Calculated properties

We ran r2SCAN on the point defect In<sub>Al</sub> (site 1 of 4) in trigonal Al (#157) (1-in-54 replacement) and found that its substitution energy is 0.88 eV.

When Zr6RhAl2 (P-62m) is calculated with HISS, the density of states within about 0.4 eV of the Fermi level is 0.772 states/eV per atom.

We ran PBEsol+DMFT on a trigonal V<sub>4</sub>In<sub>2</sub>CN(10-10) slab (#164) (7.8 Å thick layer) and found that its largest lasting moment of a d shell in the paramagnet is 0.854 μB, its largest instantaneous moment of a d shell is 2.076 μB and its mass enhancement of the quasiparticles is 1.527.

We ran rVV10 on an ultrathin sheet of rhombohedral MoSSe (#160) (1 ML) and found that its mean electron effective mass is 0.54 m_e.

When the (110) surface plane of orthorhombic Cd<sub>3</sub>HgO<sub>4</sub> (cadmium mercury oxide) (#31) (9.6 Å thick layer) is calculated with r2SCAN, the theoretical smallest direct gap is 0.745 eV.

We ran Stillinger-Weber (force field) on orthorhombic Cd<sub>5</sub>S<sub>2</sub>Te<sub>3</sub> (#44) and found that its shear modulus (Hill average) is 25.63 GPa, its Young's modulus (Hill average) is 65.41 GPa, its Poisson's ratio (Hill average) is 0.276, its longitudinal speed of sound in a polycrystal is 3.854 km/s, its transverse speed of sound in a polycrystal is 2.144 km/s and its elastic Debye temperature is 228.6 K.

When the point defect Zn<sub>i</sub> (q = 0) in trigonal Mg<sub>2</sub>Zn<sub>2</sub>S<sub>3</sub>Te (#156) (32 atoms/cell) is calculated with PBE0 (remark: doubtful: the run may have ended in a false, metastable or unconverged electronic or spin state), the net spin moment of the cell is 0.500 μB and the largest spin moment on one atom is 0.129 μB.

When the point defect Si<sub>Ge</sub> (q = 0) (site 3 of 3) in rhombohedral Co<sub>8</sub>Ge<sub>5</sub>Si<sub>3</sub> (#146) (32-atom cell, μ<sub>i</sub> = μ<sub>i</sub>(pure element)) is calculated with r2SCAN, the formation energy is -0.88 eV.

We ran SevenNet-0 (machine-learned potential) on the point defect V<sub>Pt</sub> (q = 0) (next to 6 Te) in triclinic Pt<sub>5</sub>Se<sub>6</sub>Te<sub>4</sub> (#2) (30-atom cell, μ<sub>i</sub> = μ<sub>i</sub>(pure element)) (remark: doubtful: it includes the strain energy of another functional's geometry) and found that its formation energy is 1.52 eV.

When the point defect Pd<sub>Au</sub> in monoclinic Zr-Au-Al compound Zr<sub>2</sub>AuAl<sub>2</sub> (#12) (8.33% Pd-doped) is calculated with PBEsol, the density of states within about 0.4 eV of the Fermi level is 0.646 states/eV per atom.

When the point defect Cd<sub>Sc</sub> (q = 0) in cubic Sc<sub>4</sub>CdZnO<sub>8</sub> (scandium cadmium zinc oxide) (#216) (28-atom cell, μ<sub>i</sub> = μ<sub>i</sub>(pure element)) is calculated with PBEsol, the formation energy is 8.04 eV.

We ran r2SCAN+rVV10 on orthorhombic Co<sub>3</sub>B<sub>2</sub>O<sub>6</sub> (#58) (remark: not the ground state) and found that its largest spin moment on one atom is 2.661 μB.

We ran BEEF-vdW on Pd2AuSn (P4/mmm) and found that its density of states within about 0.4 eV of the Fermi level is 0.496 states/eV per atom.

We ran r2SCAN on the (100) surface of SrSeO3 (P21/m) (8.4 Å film) and found that its ionization energy is 5.45 eV.

When the point defect V<sub>Ge</sub> (q = 0) (site 1 of 2) in hexagonal Ni<sub>2</sub>Ge (nickel germanide) (#189) (27-atom cell, Ge-rich growth conditions) is calculated with PET-MAD-S 1.6 (machine-learned potential), the formation energy is 2.12 eV.

We ran r2SCAN on Ni substituting for Ru (site 1 of 4) in Ta3NbRu4 (P4/mmm) (12.5% Ni) and found that its density of states within about 0.4 eV of the Fermi level is 0.797 states/eV per atom.